DFT (r2SCAN) run on Ta replacing Ti at the coherent interface between C54-TiSi2(001) and O-terminated α-quartz SiO2(0001), 1 solute per 0.59 nm², 1:1 surface-cell coincidence, twist 0.1°, SiO2 strain -2.9% and -3.4%, axes set so that a < b < c (remark: not checked against measurements; an idealized interface, with no sites tried inside the SiO2; the host has moments that may be an artifact; the conductor would break within itself first; the fracture surfaces are metastable; the bare oxygen-rich face may have a lower form) finished: free-surface segregation energy from a substitutional site in bulk TiSi2 (negative if bound) (solute on the TiSi2 fracture surface) = 0.11 eV
RPBE run on Cl-for-Si substitution at the Si-terminated CoSi2(111)/Ta-terminated TaN(0001) (WC-type) CSL interface, one solute per 0.86 nm² of interface, lattice-matched at 7:12 surface cells with a 10.9° twist, mismatch strain of -2.2% and -2.2% taken up by TaN (remark: the same calculation in r2SCAN missed its lab check; an idealized interface, with no sites tried inside the TaN; the conductor would break within itself first) finished: Rice-Wang change in the work of separation per solute atom (negative if embrittling) (solute on the CoSi2 fracture surface) = -2.41 eV
PBEsol on r²SCAN+rVV10 geometries run on substrate-free ultrathin film of anatase-type TiO2 (parent space group I41/amd, (100) orientation, 8 cation layers), double-sided adsorption, 4 NH3 per side per (2×1) cell of 72 Å² (remark: not checked against measurements) finished: surface energy (mean of both faces, relative to the crystal and free NH3 at 0 K) = 0.06 J/m2, energy change from the bare film (per NH3 taken up, negative if favorable) = -0.706 eV
hybrid DFT (HSE06) run on InAlP2 in P-4m2, Nb on In's site (remark: less sure for a partly filled d or f shell; a charge may not be stable) finished: transition level above valence band (+2/+1) = 0.11 eV, transition level below conduction band (+2/+1) = 2.15 eV, transition level above valence band (0/-1) = 2.16 eV, transition level below conduction band (0/-1) = 0.10 eV
r²SCAN with HSE06 band edges run on cubic Sc2O3, Ce incorporated on the Sc sublattice, 8a site, CN = 6 (O), d_avg = 2.12 Å (remark: such peaks were too low in GaN; not checked against measurements) finished: emission peak if radiative (hole capture at charge 0) = 2.66 eV
transition-state theory on r²SCAN+rVV10 run on HfSiO4 in the amorphous state, reaction Hf-O + CH3OH → Hf-OCH3 + H-O of one molecule with one Hf-O bond, reaction at one typical 2.11 Å bond, where the attacked Hf has 6 O ligands and the departing O binds 1 Si and 2 Hf at 92° and 135° to that bond (remark: not checked against measurements; a learned potential made the glass; other bonds change too; the search is unsure in glasses with a metal; the attacked bond doesn't fully break; no tunnelling or back reaction) finished: log10 of the rate constant in s⁻¹ (once the molecule is beside the bond, 400 °C) = 5.4, log10 of the rate per bond in s⁻¹ (in equilibrium with the gas at 1 bar, 400 °C) = -8.0, log10 of the rate constant in s⁻¹ (once the molecule is beside the bond, 900 °C) = 8.8, log10 of the rate per bond in s⁻¹ (in equilibrium with the gas at 1 bar, 900 °C) = -3.1
hybrid DFT (HSE06) run on orthorhombic HfO2 in Pca2_1, No. 29, complex formed by Zr incorporated on the Hf sublattice and an O self-interstitial, charge +1, spin 1/2, about C1 symmetry, nucleus: O with 1 O at 1.31 Å, 1 Zr at 2.16 Å and 2 Hf at 2.19 to 2.84 Å, part of the defect, 1.31 Å from the atom with the most spin (remark: this charge is never the stable one; the electron may be partly the host's own) finished: principal ¹⁷O hyperfine value (smallest in size) = 31.6 MHz, principal ¹⁷O hyperfine value (middle in size) = 35.7 MHz, principal ¹⁷O hyperfine value (largest in size) = -163 MHz, core-polarization part of the isotropic ¹⁷O hyperfine coupling = 53.2 MHz
r²SCAN+rVV10 run on Al_Hf–V_O defect pair at a 90° head-to-tail domain wall on the (011) plane of ferroelectric HfO2 (Pca21), a twin that exchanges b and c, by the operation (a,c,b), charge +1, defect at (0.5, 0, 0.5) and (0.25, -0.25, 0.75) of the non-polar parent's cell, 3-fold O site, one defect per 74 Å² of wall, wall moving with oxygen staying in its cation tetrahedron (remark: not checked against measurements; the periodic cell distorts the wall's potential step; the wall slides freely from some places; only estimated from the clean wall's barrier; uncorrected for its images' field, which can attract the wall) finished: highest overall climb for the wall to pass the defect (easier direction) = 0.556 eV, highest overall climb for the wall to pass the defect (harder direction) = 1.514 eV
DFT (r2SCAN) run on a-InGaO (In:Ga = 1:5), O atom (bonded to 3 Ga; 3.12 Å from the defect) at an O vacancy holding one H (charge +1; as H on metal; the missing O was bonded to 3 Ga; nearest metals Ga at 1.5 Å, Ga at 1.9 Å, Ga at 3.4 Å, Ga at 3.6 Å and Ga at 3.6 Å) (remark: not checked against measurements; a learned potential made the glass; includes a lasting rearrangement of the glass; without the cell's charged background, about 0.2 eV higher per unit of positive charge; with the core hole its sign may differ) finished: initial-state O 1s binding-energy shift (relative to its element's mean in the defect-free film) = 0.16 eV, initial-state O 1s binding-energy shift (relative to the same atom without the defect) = 0.07 eV
DFT (r2SCAN) run on wurtzite GaN in P6_3mc, No. 186, complex formed by Fe incorporated on the Ga sublattice and Zn incorporated on the Ga sublattice, M_tot = 4 μ_B at q = 0, M_tot = 5 μ_B at q = -1, metastable state at q = 0 (remark: from an extrapolated curve; such barriers missed their lab check, and real ones can be far lower) finished: classical capture barrier from the configuration-coordinate curves (hole capture at charge -1) = 0.07 eV
harmonic transition-state theory on rev-vdW-DF2 run on reaction AlH(Me-amd)* → Al(Me-amd)* + H* on Al-terminated NiAl(100), Me-amd: N,N'-dimethylacetamidinate (remark: this method missed its lab check on barriers) finished: log10 of the forward rate constant in s⁻¹ (200 °C) = 5.4, log10 of the forward rate constant in s⁻¹ (300 °C) = 6.7, log10 of the forward rate constant in s⁻¹ (400 °C) = 7.7, log10 of the backward rate constant in s⁻¹ (300 °C, per site at unit coverages) = 5.6
PBEsol on r²SCAN+rVV10 geometries run on short-circuited metal-insulator-metal stack of hexagonal wurtzite GaN(0001) with SrO-terminated SrNbO3(001) on both sides, abrupt single-domain model, 8 cation planes across the film, cubic perovskite SrNbO3 lattice-matched to the film by strain (remark: the same calculation in HSE06 missed its lab check; an electrode reconstructed; carriers spilled into the film in r2SCAN+rVV10, so barriers and fields reflect a pinned band edge, not the interface; in GaN, electron barriers came out too high and hole barriers too low) finished: electron barrier (interface that the polarization points away from) = 1.88 eV, electron barrier (interface that the polarization points toward) = -0.63 eV, hole barrier (interface that the polarization points away from) = 0.01 eV, hole barrier (interface that the polarization points toward) = 2.53 eV
transition-state theory with Eckart tunneling on r²SCAN-D4//ωB97X-D3(BJ) run on gas-phase ligand exchange Cu(dmap)2 + AlCl3 → Cu(dmap)Cl + Al(dmap)Cl2, dmap: 1-dimethylamino-2-propoxide (remark: not checked against measurements; in ωB97M-V at 300 °C it's limited by collisions, so only an upper bound; overstated, as the saddle lies below the reactants; the pair may be trapped as a complex) finished: log10 of the rate constant in cm³ molecule⁻¹ s⁻¹ (100 °C, high-pressure limit) = -9.6, log10 of the rate constant in cm³ molecule⁻¹ s⁻¹ (200 °C, high-pressure limit) = -9.6, log10 of the rate constant in cm³ molecule⁻¹ s⁻¹ (300 °C, high-pressure limit) = -9.5, log10 of the rate constant in cm³ molecule⁻¹ s⁻¹ (400 °C, high-pressure limit) = -9.5
LAK ΔSCF on r²SCAN geometries run on a-InGaO (In:Ga = 1:2), Ga atom (neighbours O at 1.78, 1.82, 1.86 and 1.87 Å; nearest metal In at 3.04 Å), non-defective cell, melt-quench realization 8 (remark: not checked against measurements; a learned potential made the glass) finished: core-level Ga 2p binding-energy shift (relative to its element's mean in the defect-free film) = -0.47 eV
optB88-vdW//rev-vdW-DF2 run on the reaction Rh(acac)(cod)* → Rh(acac)* + cod* on Rh(211) precovered with 7.9 NH per nm², 1.78 nm² cell, acac: acetylacetonate, cod: 1,5-cyclooctadiene (remark: the same calculation in rev-vdW-DF2 missed its lab check on clean surfaces' barriers; the surface itself rearranges; the path may rise further; only an estimate, as no saddle converged) finished: activation barrier from the adsorbed reactant = 1.61 eV, energy of the transition state relative to the gas-phase reactant = -0.03 eV
r²SCAN ΔSCF on r²SCAN+rVV10 geometries run on a-SiO2 with F coverage of 4.1 nm⁻², Hf atom (bonded to 4 F, and to 2 O of the surface) of intact adsorbed HfF4, coverage 0.69 × 10¹⁴ cm⁻² (remark: not checked against measurements; one small patch, and a learned potential made the glass; the surface is metastable, as it has a lower form; less sure for a transition metal in a compound) finished: core-level Hf 4f7/2 binding-energy shift (relative to Hf bonded to 4 F in gaseous HfF4) = -1.29 eV, initial-state part of the Hf 4f7/2 shift (relative to Hf bonded to 4 F in gaseous HfF4) = -0.17 eV, final-state (screening) part of the Hf 4f7/2 shift (relative to Hf bonded to 4 F in gaseous HfF4) = -1.12 eV